{"formula": "LuRh2 (110)/CdZnTe2 (100) [zincblende (110)]", "xc": "r2SCAN+rVV10", "remark": "this method failed a lab check: work of separation", "interface separation energy [J m-2]": 1.89}
{"formula": "P63/mmc C(0001) on Cmcm ZrSi2(001)", "xc": "r2SCAN+rVV10", "interface separation energy [J m-2]": 0.37, "closest atomic contact across the interface [Å]": 3.38, "work function difference (C minus ZrSi2) [eV]": -0.14}